Computed values

- InGaZnO4 in the amorphous phase, O atom (bonded to 1 In and 2 Ga; 3.48 Å from the defect) at interstitial H (charge -1; as a hydroxyl; nearest metals Zn at 2.4 Å, Ga at 2.5 Å, Ga at 2.7 Å, Zn at 2.9 Å and Zn at 2.9 Å): LAK on r²SCAN geometries (remark: such values missed their lab check; a learned potential made the glass; it may ionize in a larger cell; metals trap two of the electrons, and in HSE06 such forms are almost never as stable as charge +1) ¹⁷O quadrupolar coupling constant C_Q 4.68 MHz